gas-phase unimolecular decomposition of the CoCl(CO) cation to the CoCl cation and neutral CO
functional: ωB97M-V//ωB97X-D3(BJ)
remark: not checked against measurements
dissociation energy (T = 0 K): 1.55 eV

gas-phase dissociation AlCl2(NEt2)⁻ → AlCl2 + NEt2⁻
functional: ωB97M-V//ωB97X-D3(BJ)
remark: not checked against measurements
dissociation energy (T = 0 K): 3.94 eV

gas-phase dissociation GeMe3(StBu)⁺ → GeMe2(StBu)⁺ + CH3
functional: ωB97M-V//ωB97X-D3(BJ)
remark: not checked against measurements
dissociation energy (T = 0 K): 1.31 eV

gas-phase dissociation Al(nPr)Cl⁺ → AlCl + nPr⁺ (rearranged)
functional: ωB97M-V//ωB97X-D3(BJ)
remark: not checked against measurements
dissociation energy (T = 0 K): 1.79 eV

the gas-phase dissociation SiCl(OMe)⁻ → Si(OMe)⁻ + Cl
functional: ωB97M-V//ωB97X-D3(BJ)
remark: not checked against measurements
dissociation energy (T = 0 K): 4.71 eV

gas-phase dissociation GeCl3(dmp)⁻ → GeCl2(dmp) + Cl⁻, dmp: 3-dimethylaminopropyl
functional: ωB97M-V//ωB97X-D3(BJ)
remark: not checked against measurements
dissociation energy (T = 0 K): 1.46 eV

gas-phase dissociation MoCp2H2⁺ → MoCp2H + H⁺
functional: ωB97M-V//ωB97X-D3(BJ)
remark: not checked against measurements
dissociation energy (T = 0 K): 10.07 eV

gas-phase dissociation ZrEtCl3⁻ → ZrEtCl2 + Cl⁻
functional: ωB97M-V//ωB97X-D3(BJ)
remark: not checked against measurements
dissociation energy (T = 0 K): 2.73 eV

gas-phase dissociation SiH3(Me-amd)⁺ (rearranged) → SiH3⁺ + Me-amd, Me-amd: N,N'-dimethylacetamidinato
functional: ωB97M-V//ωB97X-D3(BJ)
remark: not checked against measurements
dissociation energy (T = 0 K): 4.65 eV

gas-phase fragmentation of the MoF2(NH2)⁻ anion to F⁻ and neutral MoF(NH2)
functional: ωB97M-V//ωB97X-D3(BJ)
remark: not checked against measurements; a ground state's spin is unsure
dissociation energy (T = 0 K): 2.96 eV

gas-phase unimolecular decomposition of the AlCl3(NH3) cation to the AlCl3 cation and neutral NH3
functional: ωB97M-V//ωB97X-D3(BJ)
remark: not checked against measurements
dissociation energy (T = 0 K): 2.65 eV

GeCl3(OCH2CF3)⁺ → Cl⁺ + GeCl2(OCH2CF3) in the gas phase
functional: ωB97M-V//ωB97X-D3(BJ)
remark: not checked against measurements
dissociation energy (T = 0 K): 6.11 eV

the gas-phase dissociation GeF3Cl⁻ → GeF2Cl + F⁻
functional: ωB97M-V//ωB97X-D3(BJ)
remark: not checked against measurements
dissociation energy (T = 0 K): 3.56 eV

formation of the MnCl⁻ product ion from gas-phase MnCl(CO)⁻ by CO loss
functional: ωB97M-V//ωB97X-D3(BJ)
remark: not checked against measurements; spin-contaminated; the ion may have a lower form
dissociation energy (T = 0 K): 0.15 eV

gas-phase dissociation SnCl2(thf)⁻ (in loosely held pieces) → SnCl2⁻ + THF, thf: tetrahydrofuran
functional: ωB97M-V//ωB97X-D3(BJ)
remark: not checked against measurements
dissociation energy (T = 0 K): 0.35 eV

gas-phase dissociation GeMe(OMe)3⁻ → Ge(OMe)3 + CH3⁻
functional: ωB97M-V//ωB97X-D3(BJ)
remark: not checked against measurements; the ion is at best metastable
dissociation energy (T = 0 K): 3.00 eV